{"compound": "YSiGe", "space_group": "#13", "system": "2 + 2 superlattice", "method": "mBEEF", "density of states within about 0.4 eV of the Fermi level [states/eV per atom]": 0.348}
{"compound": "Yb-Pd-Pt-Pb compound YbPdPtPb", "space_group": "#123", "system": "1 + 1 superlattice", "method": "rVV10+SOC", "density of states within about 0.4 eV of the Fermi level [states/eV per atom]": 2.816}
{"compound": "Ni3C", "space_group": "R-3c", "method": "TM", "remark": "doubtful: the average over energy may be far from the value at the Fermi level itself, and can even change the other way", "density of states within about 0.4 eV of the Fermi level [states/eV per atom]": 0.626}
{"compound": "CdY3Al2", "space_group": "P4/mmm", "method": "HSE06 hybrid DFT", "density of states within about 0.4 eV of the Fermi level [states/eV per atom]": 0.393, "highest zone-centre vibration of the computed cell [cm⁻¹]": 231.9}